Calculated properties

With MACE-MPA-0 (machine-learned potential), we obtain for NaPb3Ta2O9 (space group #164) a lowest zone-centre optic mode frequency (negative when imaginary) of -135.4 cm-1.
Calculations on C8H18N4O6 (space group P21/c) (at 0.5 GPa) with r²SCAN+D3(BJ) (remark: doubtful) yield an effective mass of electrons of 4.43 mₑ.